First-principles data

At the r²SCAN level, Y2ScAl (P4/mmm) shows a magnetization M of 0.00 μ_B/atom.
At the r²SCAN level, intermetallic BaLa2Ni9 (R-3m) shows a magnetization M of 0.13 μ_B/atom.